First-principles data

Experimentally, NiTiO3 (trigonal) has a formation enthalpy of -1202.1 kJ/mol (298 K). When NiTiO3 in R3c is calculated with hybrid DFT (HSE06), the formation energy is -2.5 eV/atom.
We ran r²SCAN+rVV10 on InTeS in P21/c and found that its formation energy is -0.5 eV/atom.
We ran DFT (r2SCAN) on tetragonal intermetallic HfZrOsAu2 in I4mm and found that its formation energy is -0.6 eV/atom.
When monoclinic Sc4N3H3 in C2/m is calculated with DFT (r2SCAN), the formation energy is -1.4 eV/atom.